First-principles data

[SevenNet-0 (machine-learned potential)] Ta8VN9 (space group Cc), intermediate pair (remark: doubtful: the cell, or its vacuum, may be too small for this result): pair interaction energy E_int (negative values indicate attraction) = -0.036 eV
[MEAM (force field)] Ca5Mg (110) surface (space group P4/mmm), t_film = 11.1 Å: E_surf = 0.5 J m-2
[DFT (r2SCAN)] Si2C (110) surface (space group I41/amd), t_film = 8.0 Å (remark: doubtful: the reference from which the result counts may be unsound): E_surf = 2.0 J m-2
[DFT (PBEsol)] K2PdS2 (100) surface (space group Immm), t_film = 10.8 Å: E_vac − E_CBM = 2.7 eV
[DFT (r2SCAN)] chalcopyrite CuAlS2 (space group I-42d), substitutional Pd impurity at the Al site, on 1 of 8 sublattice sites (remark: doubtful): net spin magnetization integrated over the cell = 2.968 μB, largest local spin magnetic moment μ_spin = 0.837 μB
[DFT (LDA)] h-YInO3, substitutional P impurity at the O site (site 3 of 4), on 1 of 18 sublattice sites: net spin magnetization integrated over the cell = 1.001 μB, largest local spin magnetic moment μ_spin = 0.298 μB
[DFT (r2SCAN)] Rb2VF2Br4 (space group I4/mmm): net magnetic moment μ = 0.1 μB per atom
[DFT (r2SCAN)] Ba3MgFe2O9 (space group P-3m1), Mn substituting for Fe, 1 in 6: computed largest Eg near the Fermi energy = 0.749 eV, computed electronic gap between occupied and empty levels = 0.000 eV
[DFT (r2SCAN)] Mn2CoPd2Ni3 (space group Pmm2), neutral Mn vacancy (next to 2 Co, 4 Ni and 6 Pd), 32-atom cell: D(E) averaged from about 0.4 eV below to about 0.4 eV above EF = 0.685 states/eV per atom, DOS spin polarization near EF = -51.15 %, net spin magnetization integrated over the cell = 45.09 μB, largest local spin magnetic moment μ_spin = 3.985 μB
[N12] HfZrAsP (space group R3m): D(E) averaged from about 0.2 eV below to about 0.2 eV above EF = 0.137 states/eV per atom
[DFT (r2SCAN)] RuCoCu2 (110) surface (space group P4/mmm), t_film = 7.1 Å (remark: doubtful): E_surf = 2.0 J m-2
[rSCAN] Ti4Nb4Rh (space group I4/mmm), neutral Nb-on-Ti antisite, cell size N_atoms = 27: D(E) averaged from about 0.4 eV below to about 0.4 eV above EF = 1.263 states/eV per atom
[SevenNet-l3i5 (machine-learned potential)] CuNi3Sn2Sb (010) surface (space group Cm), t_film = 6.0 Å: E_surf = 1.0 J m-2
[SevenNet-0 (machine-learned potential)] Li6AsSb (space group P-6m2): shear modulus (VRH average) = 15.55 GPa, Hill-averaged Young's modulus = 39.94 GPa, elastic constant C11 = 53.93 GPa, elastic constant C12 = 26.41 GPa, elastic constant C13 = 10.99 GPa, elastic constant C33 = 72.55 GPa
[DFT (PBEsol)] BaCdBiF, (100) film, about 9 Å thick (on the ordered crystal's own axes), with Sb for the outermost Bi: E_vac − E_CBM = 2.3 eV
[MACE-MPA-0 (machine-learned potential)] Au2Cu8Ge (space group C2/m): wavenumber of the lowest-lying optical phonon at the Brillouin zone centre (negative if imaginary) = 45.36 1/cm